r2SCAN predicts that Cs₂RbScF₆ [Fm3̄m] (remark: without LO-TO splitting) has an ω_max(Γ) of 513 cm^-1.
PBEsol gives Ti₂MoGa [P4/mmm] a bulk elastic modulus of 155 GPa.